Relaxed structures from a DFT study of a 6-layer stack of MoS2 in AbA BcB AbA BcB CaC AbA stacking; sites lettered from the bottom, anions in capitals

They can include metastable forms, forms that only their symmetry keeps from distorting, and reference structures, such as a clean host or a free molecule. Many lattices were held, and may come from another functional.

A free-standing sheet (6 Mo and 12 S atoms), relaxed in r2SCAN+rVV10:
18
Lattice="2.7463 -1.5856 0 2.7463 1.5856 0 0 0 49" pbc="T T F"
S 0 0 7.405
Mo 1.831 0 8.964
S 0 0 10.522
S 1.831 0 13.625
Mo 3.662 0 15.183
S 1.831 0 16.742
S 0 0 19.836
Mo 1.831 0 21.395
S 0 0 22.953
S 1.831 0 26.046
Mo 3.662 0 27.604
S 1.831 0 29.163
S 3.662 0 32.258
Mo 0 0 33.816
S 3.662 0 35.375
S 0 0 38.479
Mo 1.831 0 40.037
S 0 0 41.596

A free-standing sheet (6 Mo and 12 S atoms), relaxed in rev-vdW-DF2:
18
Lattice="2.7394 -1.5816 0 2.7394 1.5816 0 0 0 49" pbc="T T F"
S 0 0 7.53
Mo 1.826 0 9.101
S 0 0 10.673
S 1.826 0 13.689
Mo 3.653 0 15.261
S 1.826 0 16.833
S 0 0 19.849
Mo 1.826 0 21.421
S 0 0 22.993
S 1.826 0 26.008
Mo 3.653 0 27.579
S 1.826 0 29.152
S 3.653 0 32.167
Mo 0 0 33.738
S 3.653 0 35.311
S 0 0 38.327
Mo 1.826 0 39.899
S 0 0 41.47

A free-standing sheet (6 Mo and 12 S atoms), relaxed in optB86b-vdW:
18
Lattice="2.7376 -1.5805 0 2.7376 1.5805 0 0 0 49" pbc="T T F"
S 0 0 7.476
Mo 1.825 0 9.047
S 0 0 10.62
S 1.825 0 13.657
Mo 3.65 0 15.229
S 1.825 0 16.801
S 0 0 19.837
Mo 1.825 0 21.41
S 0 0 22.982
S 1.825 0 26.018
Mo 3.65 0 27.59
S 1.825 0 29.163
S 3.65 0 32.198
Mo 0 0 33.77
S 3.65 0 35.343
S 0 0 38.381
Mo 1.825 0 39.953
S 0 0 41.525

A free-standing sheet (6 Mo and 12 S atoms), relaxed in LDA:
18
Lattice="2.7023 -1.5602 0 2.7023 1.5602 0 0 0 49" pbc="T T F"
S 0 0 7.915
Mo 1.802 0 9.471
S 0 0 11.03
S 1.802 0 13.918
Mo 3.603 0 15.476
S 1.802 0 17.035
S 0 0 19.934
Mo 1.802 0 21.492
S 0 0 23.051
S 1.802 0 25.951
Mo 3.603 0 27.509
S 1.802 0 29.068
S 3.603 0 31.965
Mo 0 0 33.522
S 3.603 0 35.081
S 0 0 37.97
Mo 1.802 0 39.528
S 0 0 41.085
